Computed values

Formula  Case  Functional  Remark  Hopping barrier within the (0 0 1) plane [eV]
hexagonal BN  interstitial O diffusion, q = 0  CCSD(T) embedded in RPA+  this method missed its lab check  0.86